Simulation summary

amorphous InGaZnO4, O atom (neighbours Ga at 1.86 Å (which has 4 O), Zn at 1.91 Å (4 O), Zn at 1.97 Å (4 O); 2.43 Å from the defect) at interstitial H (charge 0; as H on metal; nearest metals Zn at 1.8 Å, Zn at 2.7 Å, Ga at 3.0 Å, Ga at 3.3 Å and Ga at 3.3 Å) | LAK on r2SCAN geometries (remark: a learned potential made the glass; this form is never the stable one in HSE06) | one-third of the trace of the ¹⁷O hyperfine tensor -57.9 MHz | smallest-magnitude principal value of the ¹⁷O hyperfine tensor -39.1 MHz | principal ¹⁷O hyperfine coupling constant of intermediate magnitude -39.7 MHz | principal ¹⁷O hyperfine coupling constant of largest magnitude -95.0 MHz
amorphous In-Ga-Zn oxide (In:Ga:Zn = 1:1:2), O atom (neighbours Ga at 1.84 Å (which has 4 O), Zn at 1.86 Å (3 O), Zn at 1.95 Å (4 O); 3.68 Å from the defect) at an O vacancy holding one H (charge 0; as H on metal; the missing O was bonded to 1 In, 1 Ga and 2 Zn; nearest metals Ga at 1.8 Å, Zn at 2.3 Å, In at 2.5 Å, Zn at 2.5 Å and Ga at 3.4 Å) | LAK on r2SCAN geometries (remark: not checked against measurements; a learned potential made the glass; this form is never the stable one in HSE06) | one-third of the trace of the ¹⁷O hyperfine tensor -42.9 MHz | smallest-magnitude principal value of the ¹⁷O hyperfine tensor -28.9 MHz | principal ¹⁷O hyperfine coupling constant of intermediate magnitude -29.3 MHz | principal ¹⁷O hyperfine coupling constant of largest magnitude -70.4 MHz